DFT results

## clean (110) surface of molybdenum in comparison with amorphous SiO2 bearing 4.1 OH per square nanometer, initial uptake of MoCl5 after the inhibitor hexafluoroacetylacetone (enol) (100 Pa; a full layer wherever it stays), at 10 Pa precursor
transition-state theory on rev-vdW-DF2//r2SCAN+rVV10 (no better than guessing on published processes) results
remark: this method missed its lab check on sticking probabilities; first steps on ideal surfaces, not a film's selectivity; one patch of a glass that a learned potential made; the slab has a lower form; this approach missed its lab check on selectivity; uptake on Mo(110) is rough; uptake on SiO2 may be too low
log10 of the uptake rate ratio of Mo(110) to SiO2 at 250 °C: -10.5